compound; functional; Mo-Br distance (reacting bond in the first reactant) [Å]; Mo-Br Mayer bond order (reacting bond in the first reactant); Hirshfeld charge on the Mo in the first reactant [e]; H-N distance (reacting bond in the second reactant) [Å]; H-N Mayer bond order (reacting bond in the second reactant)
protolysis reaction MoBr₄(g) + (CH₃)₂NNH₂(g) → Mo(CH₃N(CH₃)NH)Br₃(g) + HBr(g); ωB97X-D3(BJ); 2.36; 1.17; 0.49; 1.01; 0.99